DFT results

At the GGA-PBEsol level, nickel replacing cobalt in CoB [Pnma] (sublattice concentration 1/16) shows a lattice parameter along the a axis of 5.125 Å, a unit-cell parameter b of 3.037 Å, a lattice constant c of 3.876 Å, an average nearest-neighbor distance at the 7-coordinate dopant site of 2.119 Å and a relative change in mean atomic volume of 0.295 %.